We ran r2SCAN meta-GGA on the (10-10) facet of trigonal Ga2AlAs3 (space group No. 157) (12.0 Å film) and found that its theoretical smallest direct gap is 1.766 eV.
We ran r2SCAN+D3(BJ) on a neutral Zr vacancy (next to 1 Sc, 12 Zn and 3 Zr) in trigonal ScZr3Zn8 (space group No. 156) (36-atom cell, from the pure elements) and found that its formation energy is 1.93 eV.